First-principles data

Task: estimate the rev-vdW-DF2 result for the elementary step IrCl(CO)2* + * → Ir(CO)2* + Cl* on Ir(111).
Answer: Ir-Cl distance in the transition state (breaking bond) 3.04 Å, magnitude of the transition state's imaginary frequency (rigid slab) 90 cm-1, net Bader charge on the adsorbate in the transition state -0.19 e and zero-point correction to the forward barrier -0.01 eV